[r²SCAN] sulfur impurity at the CSL Σ3 (112)[1-10] symmetric tilt boundary in face-centred cubic rhodium, most stable site, one solute atom per 0.71 nm²: minimum S-Rh distance from the solute = 2.17 Å, net atomic charge of the S solute (Bader) = -0.32 e, V_Vor(S solute) = 10.4 Å3
[r²SCAN] S substituting for Al at the Σ5 (310)[001] symmetric tilt grain boundary in CsCl-type RhAl, most stable site, one solute atom per 0.84 nm²: minimum S-Rh distance from the solute = 2.36 Å, minimum S-Al distance from the solute = 2.40 Å, net atomic charge of the S solute (Bader) = -0.81 e, V_Vor(S solute) = 14.5 Å3